DFT results

crystal & space group & theory & remark & result \\
\hline
Ra4LuIr3O12 & R-3m & r²SCAN & - & mean Bader charge (Ra) 1.65 e; mean Bader charge (Lu) 2.17 e; mean Bader charge (Ir) 1.73 e; mean Bader charge (O) -1.16 e \\
Sr2PdGa3Al4 & P-4m2 & r²SCAN & metallic, and in good metals electrons carry most of the heat & bulk over shear modulus 2.05; longitudinal sound speed 4.77 km/s; transverse sound speed 2.59 km/s; mean sound speed 2.89 km/s; Debye temperature 313 K; minimum lattice thermal conductivity 0.73 W/(m K) \\
La7Zn3N2 & Cmmm & r²SCAN & - & electrons per atom (filled shells, N 2p) 3.9; band centre from the Fermi level (filled shells, N 2p) -3.16 eV \\
La3Ni6Ga2 & Im-3m & r²SCAN & - & quadrupole coupling size (Ni) 10.1 MHz; highest NQR line (Ni) 5.10 MHz; field gradient Vzz (Ga) 1.77 ×10²¹ V/m²; field gradient's asymmetry (Ga) 0.00; quadrupole coupling size (Ga) 7.30 MHz; highest NQR line (Ga) 3.65 MHz \\